Calculated properties

* AgPt₁₂Sb₃ (space group P4/mmm): DFT-r2SCAN real dielectric function ε_1(633 nm) 11, Im(ε) at 633 nm 37
* BiPd₉Zn₂ (space group P4/mmm): DFT-r2SCAN real dielectric function ε_1(633 nm) -9.1, Im(ε) at 633 nm 27
* BaSrMgNbO6 (space group F-43m): DFT-r2SCAN real dielectric function ε_1(633 nm) 2.6, Im(ε) at 633 nm 0.14
* La6P3Se2S (space group C2/m): r2SCAN+rVV10 real dielectric function ε_1(633 nm) 4.4, Im(ε) at 633 nm 0.83
* InIr₈La₃ (space group R3m): DFT-r2SCAN real dielectric function ε_1(633 nm) -12, Im(ε) at 633 nm 32
* CaGaAl (space group P63mc): DFT-r2SCAN real dielectric function ε_1(633 nm) 1.1, Im(ε) at 633 nm 49
* Au₃La₂PdSn₂ (space group P3m1): DFT-r2SCAN real dielectric function ε_1(633 nm) 0.54, Im(ε) at 633 nm 13
* AuNiTa (space group Imm2): DFT-r2SCAN real dielectric function ε_1(633 nm) 13, Im(ε) at 633 nm 20